DFT results

## monoclinic zirconium dioxide, Sr-vacancy pair (Sr_Zr–v_O), charge -1, spin 1/2, on the O site with 3 Zr at a mean 2.09 Å, about C1 symmetry, nucleus: Zr with 6 O at 2.00 to 2.28 Å, 3.59 Å from the atom with the most spin
hybrid DFT (HSE06) results
remark: not checked against measurements; the sign means little, as η is near 1
quadrupole coupling eQVzz/h of ⁹¹Zr: -48.5 MHz
field-gradient asymmetry η: 1